Calculated properties

EAM (force field) run on Ti2CuAl (P21/m) (remark: doubtful: it relaxed to a cell whose proportions differ from the given one's by over 8%) finished: mean atomic volume = 16.0 Å^3/atom
r2SCAN run on Zn4Ru4MgLi3 (Cm) finished: B0 = 123 GPa
r²SCAN+D3(BJ) run on C7H9NO2Se (P1), under uniaxial strain of +2.4% in the [001] direction, other dimensions fixed (remark: doubtful: a control may not isolate what it is meant to, or may not be quite as described) finished: strain energy Es = 0.553 meV atom⁻¹, uniaxial tensile stress (negative in compression) = 0.721 GPa
r²SCAN+rVV10 run on CuSb2Se6 (C2/m) finished: calculated energy band gap = 0.00 eV
MACE-MPA-0 (machine-learned potential) run on Mn2Fe5Pd (P4mm) (remark: without LO-TO splitting) finished: highest phonon wavenumber at q = 0 (without LO–TO splitting) = 216 cm-1
HSE12s run on Ca4Sb2S (I-42d), -0.5% biaxial strain parallel to (001) finished: calculated minimum direct band gap = 1.662 eV
optB86b-vdW run on AtIBr2 (Cmc2_1) finished: calculated energy band gap = 0.96 eV
MACE-MPA-0 (machine-learned potential) run on AgIr2LiO6 (R3), +1% [11-20] uniaxial strain finished: strain energy Es = 0.451 meV atom⁻¹, uniaxial tensile stress (negative in compression) = 1.336 GPa
SevenNet-0 (machine-learned potential) run on ordered K1.5Rb1.5H2F (C2) finished: B0 = 17 GPa
r2SCAN run on Ti3Rh6MnFe2 (C2/m) (remark: not the ground state; doubtful) finished: mean atomic volume = 14.0 Å^3/atom
HSE06 run on AlNi12Si3 (P4/mmm), under uniaxial strain of +4.5% in the [001] direction, other dimensions fixed finished: electronic density of states near the Fermi level (within about 0.4 eV) = 0.530 states/eV per atom, strain energy Es = 17.95 meV atom⁻¹, uniaxial tensile stress (negative in compression) = 12.02 GPa
PBEsol run on B2 GaCo, +1.5% biaxial strain in (111), no Poisson relaxation finished: electronic density of states near the Fermi level (within about 0.2 eV) = 0.731 states/eV per atom, average Fermi velocity = 2.565 10⁵ m/s, strain energy Es = 6.106 meV atom⁻¹, average in-plane stress (tensile positive) = 6.694 GPa
SCAN run on AlKS2 (C2) (remark: doubtful: it includes the strain energy of another functional's geometry) finished: heat of formation = -1.49 eV atom⁻¹
LDA run on GaAl2P3 (Cc), +1% uniaxial strain along [100] finished: mean atomic volume = 20.2 Å^3/atom
PBEsol run on PtRu2 (P-3m1), pressure: 20 GPa finished: unit cell dimension a = 4.255 angstrom, c = 5.189 angstrom, theoretical density = 16.21 g/cm³, average nearest-neighbor distance = 2.559 angstrom, first-shell ⟨d⟩ at the Ru site = 2.698 angstrom
mBEEF run on Te2SeSO8 (Cm), -1.6% [100] uniaxial strain finished: average electron effective mass = 0.59 mₑ
HISS+SOC run on ordered TaGa0.75Al0.25 (Pmm2) finished: mean atomic volume = 16.1 Å^3/atom
r2SCAN run on Pd4TiGe3 (I4/mmm) finished: mean atomic volume = 15.4 Å^3/atom
r2SCAN run on ordered CdS0.25Se0.75 (Pmm2) finished: heat of formation = -0.78 eV atom⁻¹
PBEsol run on IrPd2NiSi4 (Pm) finished: electronic density of states near the Fermi level (within about 0.2 eV) = 0.242 states/eV per atom
PBE run on Sc2VSi2 (C2/m) finished: heat of formation = -0.65 eV atom⁻¹
rVV10 run on SnPbAs2 (R3m), on the lattice of SnSbAs2 finished: electronic density of states near the Fermi level (within about 0.2 eV) = 0.530 states/eV per atom, average Fermi velocity = 6.463 10⁵ m/s
HSE06 run on SnCu2S2Te (Imm2) finished: calculated energy band gap = 1.03 eV
LDA run on Ba2Pd2TeSeO12 (C2), on the lattice of Ca2Pd2TeSeO12 finished: hole eff. mass (directional harmonic avg.) = 2.156 mₑ
PET-OMat-S (machine-learned potential) run on Sn3Cu2Ag2Pd5 (Imm2), +2.4% [001] uniaxial strain finished: mean atomic volume = 16.9 Å^3/atom
SevenNet-0 (machine-learned potential) run on ScLi4Sn (F-43m) (remark: without LO-TO splitting) finished: highest phonon wavenumber at q = 0 (without LO–TO splitting) = 352 cm-1
HSE06+D3 run on ordered Bi2Se0.5S0.5Te2 (Pm) finished: calculated energy band gap = 0.98 eV
LDA run on Al4Ga2Sb5As (Cm) finished: calculated minimum direct band gap = 0.424 eV
r2SCAN run on Cu3AuZn (C2/c) finished: heat of formation = -0.08 eV atom⁻¹
r2SCAN run on Sb6CrP2O16 (C2) finished: magnetic moment = 0.08 Bohr magnetons per atom
PBEsol run on Pd3Zn2In (P4/mmm) (remark: without LO-TO splitting) finished: highest phonon wavenumber at q = 0 (without LO–TO splitting) = 196 cm-1
r²SCAN+D4 run on C3H6Te (P2_1/c) finished: mean atomic volume = 11.3 Å^3/atom